{"formula": "trigonal Hf₂Ta₃WC₆", "sg": "P-3m1, no. 164", "xc": "HISS+SOC", "calculated electronic band gap [eV]": 0.00}
{"formula": "Ge2SSe3", "sg": "Cm", "case": "-1.2% biaxial strain in the (001) plane", "xc": "QSGW", "calculated electronic band gap [eV]": 3.04}
{"formula": "stannite Cu₂ZnSiTe₄", "sg": "I-42m, no. 121", "case": "P = 1.5 GPa", "xc": "evGW0@r²SCAN", "calculated electronic band gap [eV]": 0.91, "experiment": "Cu2ZnSiTe4 (stannite, I-42m) at ambient pressure: band gap 1.47 eV (300 K, direct)"}
{"formula": "orthorhombic RuCu₂", "sg": "Cmcm, no. 63", "xc": "HSE06", "calculated electronic band gap [eV]": 0.00}
{"formula": "tetragonal Ba₂Sb", "sg": "I4/mmm, no. 139", "xc": "HSE06", "calculated electronic band gap [eV]": 0.00}
{"formula": "monoclinic Ba₂CaPbSe₄", "sg": "P2/m, no. 10", "case": "with the lattice vectors of Ba₂CaPbTe₄", "xc": "r2SCAN", "calculated electronic band gap [eV]": 2.44}
{"formula": "hexagonal Mg₂LaZn₃", "sg": "P6/mmm, no. 191", "xc": "AM05", "calculated electronic band gap [eV]": 0.00}
{"formula": "rhombohedral Ta₄W", "sg": "R-3m, no. 166", "case": "-4.5% strain along the [11-20] axis, no transverse cell relaxation", "xc": "r²SCAN+SOC", "calculated electronic band gap [eV]": 0.00}